crystal & space group & case & theory & remark & result \\
\hline
amorphous In-Ga-Zn oxide (In:Ga:Zn = 1:3:6) & - & O atom (neighbours Ga at 1.88 Å (which has 4 O), Zn at 2.00 Å (3 O), Zn at 2.05 Å (4 O), Zn at 2.38 Å (5 O); 2.46 Å from the defect) at an O vacancy (charge +1; the missing O was bonded to 1 Ga and 3 Zn; nearest metals Zn at 1.7 Å, Zn at 1.9 Å, Zn at 2.2 Å, Zn at 2.9 Å and Ga at 2.9 Å) & HSE06 on r2SCAN geometries & not checked against measurements; a learned potential made the glass; this form is never the stable one in HSE06 & A_iso(¹⁷O) -33.3 MHz; oxygen-17 principal hyperfine parameter A of smallest magnitude -27.5 MHz; intermediate-magnitude principal value of the ¹⁷O hyperfine tensor -27.6 MHz; ¹⁷O hyperfine principal value (largest in magnitude) -44.9 MHz \\
gas-phase ion-pair formation e⁻ + tBu-dad → (CH3)3CNCHCNC(CH3)3⁺ + H⁻ + e⁻ & - & parent molecule: 1,4-di-tert-butyl-1,4-diazabutadiene & r2SCAN-D4//ωB97X-D3(BJ) & not checked against measurements & thermochemical threshold E_th(0 K) 8.85 eV \\
ZrCuGe & Pnma & r2SCAN structure, axes b < a < c & LAK & - & Fermi velocity averaged over the Fermi surface 4.12 ×10⁵ m/s \\
non-crystalline In-W-Zn oxide with In, W and Zn in a 3:1:2 molar ratio & - & - & DD-RSH-CAM (Thomas-Fermi range) & a learned potential made the glass; not checked against measurements; this method's gaps are too wide, to judge by measurements on In-Ga-Zn oxides; larger cells give narrower gaps & computed electronic band gap, tail states included 4.47 eV \\
inner-sphere complex formation in water ([Ti(H₂O)₆]³⁺ + Cl⁻ ⇌ [TiCl(H₂O)₅]²⁺ + H₂O) & - & - & ωB97M-V/C-PCM//B3LYP-D4 with no outer waters & the same calculation in ωB97M-V/SMD missed its lab check & log10 K_assoc at T = 25 °C 11.5 \\
gas-phase reaction WCp2H2 → WCpH2 + Cp & - & - & PBE0-D3(BJ) & not checked against measurements; a ground state's spin is unsure & enthalpy of bond dissociation at 298 K 524.1 kJ mol⁻¹; ΔS of reaction at T = 298 K and p = 1 bar 246 J/(mol K) \\
amorphous hydrogenated silicon-rich nitride (SiN:H) with 13 atomic percent hydrogen (simulation cell Si₅₂N₅₆H₁₆) & - & reaction Si-N + HF → Si-F + H-N of one molecule with one Si-N bond, at one 1.75 Å bond picked as typical, with the attacked Si bonded to 1 H and 3 N, and the leaving N to 3 Si at angles of 108° and 125° to the bond, in the product & r2SCAN+rVV10 & the glass is a bond-switching model; the attacked bond doesn't fully break & net Bader charge of the silicon atom under attack 3.07 e; Bader charge on the leaving N atom -2.04 e; Bader effective charge of the F atom originating from the molecule -0.88 e; Bader charge on the transferred H atom 0.47 e \\
the gas-phase reaction AsH2Cl → AsH2 + Cl & - & - & a collision-limit estimate on PBE0-D3(BJ) & not checked against measurements & upper-limit estimate of log10(k_∞ / s⁻¹) at T = 200 °C -17.9; upper-limit estimate of log10(k_∞ / s⁻¹) at T = 300 °C -11.9; upper-limit estimate of log10(k_∞ / s⁻¹) at T = 400 °C -7.7 \\
interstitially incorporated Al in amorphous SrTiO₃ & - & Fermi level at mid-gap & r2SCAN+rVV10 on r2SCAN geometries & not checked against measurements; a learned potential made the glass & preferred charge state 3 e \\
ordered InAs₀.₂₅P₀.₇₅ & P4̄3m & substitutional Ge on the P site (GeP), an ordered alloy & DD-RSH-CAM & this method missed its lab check & most positive stable charge 0.00 e; q_min (lowest stable charge state) -1 e \\
La-doped m-Hf₀.₅Zr₀.₅O₂ (P21/c), 6.25 cat% La, with 1.56% compensating O vacancies & - & clamped to the polar phase's (111) plane at -3% biaxial strain, in its own lowest orientation, one quasi-random Hf15Zr15La2O63 cell & DFT-PBEsol & not checked against measurements & tr(ε^S)/3 (static, relative) 21.0; out-of-plane static dielectric constant at constant strain, long axis about 55° and twofold axis about 55° off the film normal, the normal lying in its acute angle 22.2; ⟨ε_∞⟩ 5.18; smallest eigenvalue of the static ε_r tensor at zero strain change 16.3; intermediate principal component of the static permittivity tensor (clamped) 21.3; largest principal static dielectric constant at fixed strain 25.4 \\
bond scission in COOH* to give CO* and OH* on the N-terminated ε-TaN(101̄1) slab & - & - & r2SCAN+rVV10//rev-vdW-DF2 & not checked against measurements & ΔE_rxn (species adsorbed separately) -1.00 eV \\
the gas-phase ion-pair formation e⁻ + W(NtBu)(NMe2)2 → W(NtBu)(NMe2)⁺ + NMe2⁻ + e⁻ & - & - & ωB97M-V//ωB97X-D3(BJ) & not checked against measurements; a ground state's spin is unsure; spin-contaminated & thermochemical threshold E_th(0 K) 9.76 eV \\
gas-phase DEA reaction NbFCl₄ + e⁻ → NbCl₄⁻ + F & - & - & r2SCAN-D4//ωB97X-D3(BJ) & not checked against measurements & thermochemical threshold E_th(0 K) 2.34 eV \\
the reaction Rh(acac)(CO)2(g) + 1/2 H2(g) → Rh(s) + CH3CCH(g) + CH2CO(g) + 2 CO(g) + H2O(g) & - & acac: acetylacetonate & ωB97M(2) with measured sublimation enthalpies & the same calculation in ωB97M-V missed its lab check & change in enthalpy on reaction, ΔH, at 298 K 3.55 eV \\
zinc blende GaP & F4̄3m & Mg at an interstitial site (Mgᵢ), charge +2, no free-carrier scattering, 1e20 defects/cm³ & PBEsol (partly with r2SCAN force constants) + T-matrix and Boltzmann transport & the same calculation in r2SCAN missed its lab check on dopants that give free carriers; the defect's scattering is probably a little low & lattice thermal conductivity κ_L at 200 K 79.8 W/(m·K); lattice thermal conductivity κ_L at 400 K 40.9 W/(m·K); lattice thermal conductivity κ_L at 600 K 27.4 W/(m·K) \\